Compound; Symmetry; Case; Functional; Volume [Å³ per atom]
SnZrNi2O6; R3; ISPIN = 1; DFT (PBEsol); 10.8